- monoclinic HfO₂, defect pair of tungsten on the hafnium site and an oxygen self-interstitial, charge -1, spin 1/2, about C1 symmetry, nucleus: Hf with 7 O at 2.03 to 2.32 Å, 3.4 Å from the atom with the most spin, mean of 2 alike: hybrid DFT (HSE06) (remark: hardly checked against measurements for such a metal; the isotropic part lacks core polarization) A_iso(¹⁷⁷Hf) 10.8 MHz, ¹⁷⁷Hf anisotropic hyperfine parameter b (A∥ = a + 2b) 0.50 MHz